{"formula": "CsCrP2S7", "sg": "No. 5", "case": "300 K", "xc": "r2SCAN", "50% quantile of the κ_L-weighted phonon frequency distribution [cm⁻¹]": 59, "90% quantile of the κ_L-weighted phonon frequency distribution [cm⁻¹]": 252}
{"formula": "Zr(SeO3)2", "sg": "No. 14", "case": "300 K", "xc": "r2SCAN", "50% quantile of the κ_L-weighted phonon frequency distribution [cm⁻¹]": 51, "90% quantile of the κ_L-weighted phonon frequency distribution [cm⁻¹]": 277}
{"formula": "Mg4P6N12S", "sg": "I-43m", "case": "at 600 K", "xc": "r2SCAN", "50% quantile of the κ_L-weighted phonon frequency distribution [cm⁻¹]": 76, "90% quantile of the κ_L-weighted phonon frequency distribution [cm⁻¹]": 199}
{"formula": "rhombohedral AgTaO3", "sg": "No. 161", "case": "300 K", "xc": "r2SCAN", "50% quantile of the κ_L-weighted phonon frequency distribution [cm⁻¹]": 112, "90% quantile of the κ_L-weighted phonon frequency distribution [cm⁻¹]": 327}
{"formula": "ZnGe(PO4)2", "sg": "C2/m", "case": "at 300 K", "xc": "r2SCAN", "50% quantile of the κ_L-weighted phonon frequency distribution [cm⁻¹]": 147}
{"formula": "NaBS2O8", "sg": "P2/c", "case": "at 300 K", "xc": "r2SCAN", "50% quantile of the κ_L-weighted phonon frequency distribution [cm⁻¹]": 77}
{"formula": "Cs2UO2Br4", "sg": "No. 14", "case": "300 K", "xc": "r2SCAN+rVV10", "90% quantile of the κ_L-weighted phonon frequency distribution [cm⁻¹]": 77}
{"formula": "Sm2O3", "sg": "Ia-3", "case": "at 300 K", "xc": "r2SCAN", "50% quantile of the κ_L-weighted phonon frequency distribution [cm⁻¹]": 45, "90% quantile of the κ_L-weighted phonon frequency distribution [cm⁻¹]": 107}